First-principles data

Within PBE0-D3(BJ)/SMD//B3LYP-D4, Nb-N cleavage by F⁻(aq) in NbO(OH)2-NHNbO(OH)2 (oxidized Nb nitride surface, cluster model) (3 further explicit waters, etchant at 1 mol/L, a path on which the metal first binds the new group) (remark: this method missed its lab check; includes the metal's uptake of water; the metal may hold too few waters; forms with a further bridge, which can be much lower, were left out) is found to have a ΔG of the reactant complex vs. separated reactants (25 °C) of -58.3 kJ mol⁻¹ and a G(TS2) − G(separated reactants) for the Nb–N bond-breaking step at 25 °C of -48.7 kJ mol⁻¹.
Y on Hf's site next to interstitial H in HfSiO4 in I41/amd (charge 0, atom: Y with 8 O at 2.15 to 2.40 Å and 1 H at 2.53 Å, part of the defect) was studied in PBEsol ΔSCF on r2SCAN geometries (remark: such values missed their lab check, which had only other elements), where its Y 3d BE shift referenced to the yttrium-on-hafnium defect with charge -1 equals 0.49 eV.
the gas-phase protolysis Si(CH3)4 + CH3C(O)OH → Si(CH3)3(OC(CH3)(O)) + CH4 was studied in PBE0-D3(BJ)//ωB97X-D3(BJ), where its enthalpy of reaction at 298 K equals -100.6 kJ mol⁻¹.
The reaction Ta-O + H2S → Ta-SH + H-O of one molecule with one Ta-O bond in Ta2O5 glass (at one 1.94 Å bond picked for a low product, with the attacked Ta bonded to 6 O, and the leaving O to 2 Ta at an angle of 133° to the bond, before the molecule comes) was studied in r2SCAN+rVV10 (remark: a learned potential made the glass), where its Bader charge on Ta at the site of attack equals 3.00 e and its Bader charge q(O) of the leaving atom equals -1.15 e.
ZrAl3 in I4/mmm (D023 structure, in tension along [001], other stresses relaxed) was studied in r²SCAN (remark: past the first instability in r2SCAN), where its ε_trans (⊥ load, ⊥ [100]) at ε_axial = +15% equals -1.5 %, its ε_trans (⊥ load, ⊥ [100]) at ε_axial = +17.5% equals -1.9 %, its ε_trans (⊥ load, ⊥ [100]) at ε_axial = +20% equals -2.3 % and its ε_trans (⊥ load, ⊥ [100]) at ε_axial = +22.5% equals -3.0 %.
Within DD-RSH-CAM, aluminum-site strontium (Sr_Al) in InAlP2 in P-4m2 (remark: a further charge may be stable; this method missed its lab check) is found to have a maximum stable charge state, q_max of 0.00 e and a lowest stable defect charge state of -1 e.
Within ωB97X-D3(BJ), the TS of the ligand exchange AlH2(C2H5)(g) + SiH4(g) → AlH3(g) + SiH3CH2CH3(g) (singlet path) is found to have an imaginary frequency magnitude of 388 cm-1, an Al–Si distance for the extra bond between the two reactants of 2.59 angstrom, a Mayer bond order of the additional Al–Si bond between the two reactants of 0.34 and a Hirshfeld charge of the first reactant fragment of 0.03 e.
a near-interface oxygen vacancy in the a-HfO2/a-In2O3 stack with 2 Al substituted for 2 Hf next to the vacancy (2.0 Å into the amorphous HfO2 from interface 1) was studied in HISS (remark: one site in one model; shallow levels aren't counted; the defect moves or rebonds away from this site; a nearby site is lower; a lower state of another sort isn't counted; includes a wider rearrangement of the stack), where its energetically favored charge state with the Fermi level at the top of the valence band of amorphous In2O3 equals 2 e and its q(EF = E_CBM), a-In2O3 equals 0.00 e.
Within rev-vdW-DF2 on r2SCAN+rVV10 geometries, the reaction Y-O + HBr → Y-Br + H-O of one molecule with one Y-O bond in Y2O3 glass (at one 2.28 Å bond picked for a low transition state and for a low product, with the attacked Y bonded to 5 O, and the leaving O to 4 Y at angles of 92°, 92° and 132° to the bond) (remark: the same calculation in r2SCAN+rVV10 missed its lab check on reaction energies; a learned potential made the glass; other bonds change too; the search is unsure in glasses with a metal; the molecule falls apart with no barrier; the attacked bond doesn't fully break; includes a lasting rearrangement of the glass) is found to have an energy of reaction from the separated gas molecule and glass, negative when energetically favored of -1.32 eV.
An ordered alloy with aluminum at a site fraction x = 1/8 on the titanium sublattice of titanium nitride (TiN) in Fm-3m (neutral Ti7AlN8 cell of symmetry Fm-3m, in tension along [100], other stresses relaxed) was studied in RPBE, where its true tensile stress at 15% strain equals 27.6 GPa and its true tensile stress at 17.5% strain equals 26.8 GPa.
Within GGA-PBEsol, Zn and Si co-doped wurtzite GaN (8.33% and 8.33% of cation sites, respectively) ((0001) film at 0% biaxial strain, one quasi-random Ga40Zn4Si4N48 cell, uniform polarization reversal through the layered hexagonal structure) (remark: not checked against measurements) is found to have a polarization reversal barrier of 523.6 meV per formula unit, a relative energy of the reversed state (initial state = 0, dopants not redistributed) of 0.6 meV per formula unit and a switched charge density along c divided by two (Ps) of 135.3 μC/cm².
Al on Si's site next to interstitial H in 4H-SiC in P63mc (4H polytype, charge 0, on the Si site with 4 C at 1.88 to 1.89 Å) was studied in r²SCAN, where its Bader effective charge of an individual C atom at a distance of 1.7 Å from the defect center equals -2.03 e, its Bader effective charge of an individual C atom at a distance of 1.9 Å from the defect center equals -2.76 e, its average Bader charge of 2 C atoms 2.3 Å from the defect center equals -2.80 e, its average Bader charge of 2 Si atoms 2.8 Å from the defect center equals 2.74 e, its average Bader charge of 2 Si atoms 2.9 Å from the defect center equals 2.75 e and its Bader effective charge of an individual Si atom at a distance of 3.0 Å from the defect center equals 2.73 e.
Within GGA-PBEsol, the band of the antisymmetric deformation of GeH3 bonded to Si (mixed with the antisymmetric deformation of GeH3 bonded to Sn; 2 modes per cell) at the reacting site after the step Ge2H6(g) → GeH3* + GeH3* (at the two atoms of one dimer (bare Si and bare Sn)) on otherwise H-terminated Si(001)-2×1 (2.4 nm² cell) (remark: the product may have lower forms) is found to have an intensity-weighted average harmonic wavenumber of 840 cm-1.
Oxygen-site nitrogen adjacent to hafnium-site tantalum (N_O–Ta_Hf) in HZO (HfZrO4) in Pc (polar orthorhombic phase, Hf and Zr in alternate (001) planes, charge -1, spin 1/2, on the O site with 2 Hf and 2 Zr at a mean 2.19 Å, about C1 symmetry, nucleus: Zr with 6 O at 2.07 to 2.28 Å and 1 N at 2.09 Å, 3.42 Å from the atom with the most spin) was studied in DD-PBE0 on HSE06 geometries (remark: hardly checked against measurements for such a metal; the isotropic part is numerically unsure by about 3 MHz; the isotropic part lacks core polarization), where its ⁹¹Zr isotropic hyperfine coupling constant equals -7.10 MHz.
Within r2SCAN-D4//ωB97X-D3(BJ), gaseous Cu(nacnac)(CNMe) (name: (N,N'-dimethyl-2,4-pentanediiminato)(methyl isocyanide)copper) (remark: not checked against measurements) is found to have an IP_vert of 6.11 eV and an adiabatic ionisation energy of 6.10 eV.
Aluminum-site gallium adjacent to a missing aluminum atom (Ga_Al–V_Al) in α-alumina in R-3c (charge 0, spin 3/2, about C1 symmetry, nucleus: O with 3 Al at 1.86 to 1.93 Å, 3.28 Å from the atom with the most spin) was studied in HSE (remark: a state with opposed spins is lower; the ground state is unsure), where its principal component of A(¹⁷O) with the smallest absolute value equals 24.3 MHz, its oxygen-17 hyperfine interaction tensor eigenvalue with the middle absolute value equals 24.4 MHz, its ¹⁷O HFC principal value Aii (greatest in magnitude) equals -96.9 MHz and its core correction A1c to the ¹⁷O Fermi-contact hyperfine coupling equals 33.8 MHz.
perovskite SrHfO3 with 1 Bi_Sr and 1 Na_Sr substitutions in 8 formula units (lowest arrangement found, stress-free, space group Pm, pseudocubic axes a ≤ b ≤ c) was studied in LDA (remark: not checked against measurements; functionals give different space groups; includes local shifts around the defects), where its mean polar off-centring of hafnium along the a axis equals 0.008 angstrom, its site-averaged Hf polar displacement δb equals 0.019 angstrom and its mean polar off-centring of hafnium along the c axis equals 0.000 angstrom.
The recoil ejection of O from the surface of initially bare cubic TaN(100), then modified (N replaced by O: 10.4 per nm²) (kick along the outward normal to the O atom, which has 2 O-Ta bonds to the surface and is outermost, 0.77 nm² cell at 0 K) was studied in r2SCAN+rVV10 on r2SCAN geometries (remark: not checked against measurements), where its unrelaxed removal energy of neutral O (all atoms fixed) equals 8.80 eV.
Within binary-encounter-Bethe (BEB) theory on G0W0 levels//ωB97X-D3(BJ), gaseous TaHCl3 (name: trichlorohydridotantalum) (remark: not checked against measurements) is found to have a total electron ionization (EI) cross-section maximum of 15.4 Å² and a peak position of the electron-impact ionization cross section of 68 eV.
Within DD-RSH-CAM, aluminum-site nickel (Ni_Al) in Al7BN8 in Cm (an ordered alloy, on the 4b site with 4 N neighbours at a mean 1.90 Å) is found to have a nearest-neighbor Ni-N distance (charge state -1) of 1.98 angstrom, a distance of the Ni atom from the lattice site, charge -1 of 0.09 angstrom, a nearest-neighbor Ni-N distance (charge state -2) of 2.02 angstrom and a distance of the Ni atom from the lattice site, charge -2 of 0.26 angstrom.
Within LAK on r2SCAN geometries, an O atom (bonded to 1 In and 3 Zn; 3.69 Å from the defect) at an O vacancy (charge +2; the missing O was bonded to 2 In and 1 Ga; nearest metals Ga at 1.8 Å, In at 2.4 Å, In at 2.6 Å, Zn at 3.2 Å and In at 3.5 Å) in non-crystalline In–Ga–Zn oxide with [In]:[Ga]:[Zn] = 5:1:6 (remark: such values missed their lab check; a learned potential made the glass) is found to have a ¹⁷O QCC (C_Q) of 3.01 MHz.
TiO2 in the rutile structure with Ti partially replaced by Zn and Ta (1 and 2, respectively, in 16 formula units) (lowest arrangement found, stress-free, space group Cm) was studied in HSE06 on r2SCAN+rVV10 geometries (remark: not checked against measurements; the rutile cell can't hold a distortion that may lower it), where its theoretical Eg equals 3.43 eV.
Within B3LYP-D4/C-PCM, the first TS for hydrolysing the Si-O bond of the SiF3-OSi(OH)3 cluster, a model of SiO2, in acid with H3O⁺ in water (1 further explicit water, etchant at 1 mol/L, associative path; at this point: Si-O forms) is found to have a Si–O(leaving group) distance of 1.587 angstrom, an imaginary frequency magnitude of 44 cm-1, a Si···O distance for the bond being formed of 2.609 angstrom and an angle between the forming bond and the leaving-group bond of 77 deg.
An O atom (bonded to 3 Ga at 1.84 to 1.93 Å) in amorphous Ga2O3 (defect-free, quenched sample 5) was studied in LAK on r2SCAN geometries (remark: such values missed their lab check; a learned potential made the glass), where its ¹⁷O QCC (C_Q) equals 5.80 MHz.
Within r²SCAN, niobium (Nb) in Im-3m (in tension along [100], other stresses relaxed) (remark: past the first instability in r2SCAN) is found to have a true tensile stress at 5% strain of 7.36 GPa.
Within finite-field PBEsol, those unreacted N-H bonds that were held in place (6 per cell) around the step N-H* + SiMe3(NMe2) → N-SiMe3* + HNMe2 on aminated monoclinic HfO2(001) bearing 3.8 μ-NH2 and 3.8 μ-OH per nm² (1.1 nm² cell) (remark: not checked against measurements; the product may have lower forms; each bond is taken as a local mode) is found to have a summed IR stretch intensity (after the step, E ⊥ surface) of 9 km/mol.
Within r2SCAN with a full core hole, an O atom (neighbours Zn at 1.93 Å (which has 4 O), Zn at 2.04 Å (4 O), Zn at 2.07 Å (4 O), In at 2.18 Å (5 O)) in amorphous In-Zn-O with In:Zn = 1:5 (defect-free, quenched sample 3, 1 eV broadening, energy scale calibrated to ZnO's measured peak) (remark: such values missed their lab check; a learned potential made the glass) is found to have an oxygen K-edge absorption peak energy (5th of 5 peaks) of 546.1 eV.
Within HSE06 on r2SCAN geometries, a Zn atom (bonded to 5 O; to 4 O without the defect; 3.55 Å from the defect) at an O vacancy holding one H (charge -1; as H on metal; the missing O was bonded to 1 In and 2 Ga; nearest metals Ga at 1.7 Å, Ga at 1.8 Å, In at 2.4 Å, Zn at 2.8 Å and Zn at 3.2 Å) in InGaZnO4 in the amorphous phase (remark: such values missed their lab check; a learned potential made the glass; metals trap two of the electrons, and in HSE06 such forms are almost never as stable as charge +1) is found to have a ⁶⁷Zn NMR quadrupolar coupling parameter C_Q of 34.2 MHz.
gaseous Rh(CH3N(CH3)NH)Cl2 was studied in PW6B95-D3(BJ)//ωB97X-D3(BJ), where its singlet–triplet energy difference (triplet minus singlet) equals 24.6 kJ mol⁻¹.
Si2H6* → SiH3SiH2* + H* over Si-terminated NbSi2(10-12) in the presence of 7.8 CH3O per nm² (1.53 nm² cell) was studied in RPBE//rev-vdW-DF2 (remark: not checked against measurements; the surface itself rearranges; an adsorbed state may be short-lived; it may split as it lands), where its ΔEr (each adsorbed species calculated separately) equals 1.72 eV.
Au on Ga's site in zinc-blende GaP in F-43m (charge +1, spin 3/2, about Td symmetry, nucleus: Ga with 4 P at 2.36 Å, 7.7 Å from the atom with the most spin, mean of 12 alike) was studied in DD-PBE0 on HSE06 geometries (remark: the ground state is unsure), where its net spin within the atom's Voronoi cell equals 0.005 electrons.
Within r2SCAN+rVV10//rev-vdW-DF2, the reaction CCHCHCHCC* → CCCHCHCC* + H* on Si/Ti-terminated C54-TiSi2(131) (axes a < b < c) (remark: the same calculation in rev-vdW-DF2 missed its lab check; the surface itself rearranges; a much lower path may exist) is found to have a barrier height from the adsorbed reactant to the transition state of 1.57 eV.